| Crystal | Method | Im ε_inter at ħω = 0.5 eV | Im ε_inter at ħω = 0.75 eV | Im ε_inter at ħω = 1 eV | Im ε_inter at ħω = 1.25 eV | Im ε_inter at ħω = 1.5 eV | Im ε_inter at ħω = 2 eV |
|---|---|---|---|---|---|---|---|
| cubic Laves phase Rh2Pu | r²SCAN | 105 | 85 | 58 | 44 | 44 | 27 |